Simulation summary

CrIrPt2 (space group P4/mmm) by r²SCAN => interband part of Im ε(ω) at a photon energy of 0.5 eV 64, interband part of Im ε(ω) at a photon energy of 0.75 eV 43, interband part of Im ε(ω) at a photon energy of 1 eV 38, interband part of Im ε(ω) at a photon energy of 1.25 eV 37, interband part of Im ε(ω) at a photon energy of 1.5 eV 33, interband part of Im ε(ω) at a photon energy of 2 eV 26
Sc2PtAuGa4 (space group #38) by r²SCAN => 3d-projected electron count per Sc site in the occupied bands 1.8, EF-referenced center of mass of the occupied Sc 3d partial DOS -2.22 eV, 5d-projected electron count per Pt site in the occupied bands 8.9, EF-referenced center of mass of the occupied Pt 5d partial DOS -4.06 eV, 5d-projected electron count per Au site in the occupied bands 9.4, EF-referenced center of mass of the occupied Au 5d partial DOS -5.90 eV
ScCu2Au (space group #139) by r²SCAN => width of the photon-energy range with hyperbolic dispersion 0.00 eV, mean imaginary part of the interband dielectric function from 800 to 2500 nm 22
SrFe(SeO4)2 (space group #2) by r²SCAN+U => electron effective mass m* 0.51 m_0
Y2Rh3GaSi4 (space group #115) by r²SCAN => interband part of Im ε(ω) at a photon energy of 3 eV 12, interband part of Im ε(ω) at a photon energy of 5 eV 8.4
Mg2CoIrP2 (space group #72) by r²SCAN => magnetic moment 0.00 Bohr magnetons per atom
CaYIn2 (space group P4/mmm) by r²SCAN => electronic density of states at the Fermi level N(EF) 0.49 per eV per atom
Cs2NiFe(CN)6 (cesium nickel ferrocyanide) (space group #225) by r²SCAN => calculated bandgap 3.06 eV